compound & symmetry & case & functional & remark & θD from elastic constants [K] \\
\hline
orthorhombic In4GaP3As2 & Imm2 & - & PET-OMat-S (machine-learned potential) & - & 280.6 \\
orthorhombic YInTi2O7 & Imma & - & PBEsol & - & 566.4 \\
In3AlP2As2 & P3m1 & - & r2SCAN & - & 300.6 \\
rhombohedral MgIn2SiO6 & R-3 & - & PBEsol & - & 592.2 \\
tetragonal CrPt5 & P4/mmm & - & PBEsol & - & 309.0 \\
rhombohedral KIrSe2 & R-3m & - & PBEsol & - & 255.9 \\
Y2S2Se & Immm & - & PET-OMAD-S+D3(BJ) (machine-learned potential) & - & 281.3 \\
cubic MgTiFe4 & F-43m & - & r²SCAN+rVV10 & doubtful & 456.8 \\
orthorhombic Y3Ni3Sn & Cmcm & - & PBEsol & - & 257.7 \\
tetragonal Rb2HCl & P4/mmm & - & r2SCAN & - & 185.4 \\
trigonal Ga3Al3P4As2 & P3m1 & - & HSE06 & - & 444.5 \\
orthorhombic SrCuO2 & Cmmm & - & r2SCAN & - & 406.1 \\
monoclinic C4H4I2HgN2 & C2/c & - & rVV10 & - & 126.2 \\
monoclinic Pt3PdGe4 & Pm & cell parameters taken from Pt3NiGe4 & r2SCAN & - & 312.2 \\
hexagonal HgZnS2 & P63mc & - & PBEsol & - & 228.3 \\
monoclinic Cu2HgSiSeS2Te & Cm & - & PBEsol & - & 242.6 \\
orthorhombic V3Co4Ge2Si2 & Immm & - & r2SCAN & - & 530.0 \\
L10 VPt & - & - & HSE06 & - & 453.5 \\
Mg3CdHgSeTe4 & Cm & - & PBEsol & - & 167.3 \\
orthorhombic Ga5AlP2As4 & Pmm2 & - & PET-MAD-S 1.6 (machine-learned potential) & - & 357.8 \\
orthorhombic MgMn2SSe2 & Imm2 & cell parameters taken from MgZn2SSe2 & HSE06 & - & 211.8 \\
orthorhombic TiTe3Se & Ama2 & cell parameters taken from HfTe3Se & PBEsol & - & 204.3 \\
orthorhombic Mg2Hg2S3Se & Cmm2 & - & r2SCAN & - & 203.7 \\
rhombohedral CdZn3S3Te & R3m & - & N12 & - & 279.5 \\